Computed values

Task: estimate the r2SCAN result for Ag15B8CuGa8O32(101) surface (space group I-4).
Answer: surface formation energy 0.55 J/m²

Task: estimate the r2SCAN result for N2ScZr(001) surface (space group P4/mmm).
Answer: surface formation energy 1.56 J/m²

Q: What does r2SCAN give for Ba4O8TeV2(0001) surface (space group R-3m)?
A: The surface formation energy is 0.21 J/m².

Task: estimate the r2SCAN result for As2MgNi2(105) surface (space group I4/mmm) (without spin polarization).
Answer: surface formation energy 0.39 J/m²

Task: estimate the r2SCAN result for the (301) surface of TbFe4P12 (space group Im-3) (no spin).
Answer: surface formation energy 1.64 J/m²

Q: What does r2SCAN+rVV10 give for N11Sc7Ta2(110) surface (space group P4/mmm)?
A: The surface formation energy is 1.43 J/m².

Q: What does r2SCAN give for the (10-10) surface of CoNi2CuGa6 (space group P3m1) (no spin)?
A: The surface formation energy is 1.37 J/m².

Q: What does r2SCAN give for C2Sc2Ta(01-13) surface (space group P-3m1)?
A: The surface formation energy is 1.57 J/m².

Task: estimate the PBEsol result for C2PbSi(20-21) surface (space group P3m1) (remark: may be polar).
Answer: surface formation energy 0.63 J/m²

Task: estimate the r2SCAN result for AlNiPd4(001) surface (space group Cmmm).
Answer: surface formation energy 1.74 J/m²

Task: estimate the PBEsol result for Au2BaGa4Pt(100) surface (space group P4/mmm).
Answer: surface formation energy 0.92 J/m²

Task: estimate the r2SCAN result for GaInSc4(11-24) surface (space group P-6m2).
Answer: surface formation energy 1.31 J/m²

Task: estimate the r2SCAN result for Li2MgSe4Si(211) surface (space group I-4).
Answer: surface formation energy 0.51 J/m²

Q: What does r2SCAN give for Ba3Bi4Br12Sr9(11-1) surface (space group C2)?
A: The surface formation energy is 0.28 J/m².

Q: What does r2SCAN+rVV10 give for the (101) surface of La2SnO2S3 (space group Pnma)?
A: The surface formation energy is 0.86 J/m².

Task: estimate the r2SCAN+rVV10 result for FrO3Pa(100) surface (space group Pm-3m).
Answer: surface formation energy 0.77 J/m²

Task: estimate the RPBE result for CoPd(111) surface (space group Cmcm).
Answer: surface formation energy 1.39 J/m²

Task: estimate the r2SCAN result for AlAs4In3(110) surface (space group P-43m).
Answer: surface formation energy 0.63 J/m²

Task: estimate the r2SCAN result for B2BeCSc2(10-12) surface (space group P-6m2).
Answer: surface formation energy 2.26 J/m²

Q: What does r2SCAN give for Cu3InO6Sc2(11-20) surface (space group P63/mcm)?
A: The surface formation energy is 0.86 J/m².

Task: estimate the r2SCAN result for Cl3Cu3I3Tm(0001) surface (space group P-31m).
Answer: surface formation energy 0.02 J/m²

Q: What does r2SCAN give for Rh2SnZr(112) surface (space group I4/mmm)?
A: The surface formation energy is 1.40 J/m².

Task: estimate the r2SCAN result for LaN6P3(110) surface (space group Pa-3).
Answer: surface formation energy 1.57 J/m²

Q: What does r2SCAN give for the (211) surface of BaLaAlTiO6 (space group F-43m)?
A: The surface formation energy is 1.24 J/m².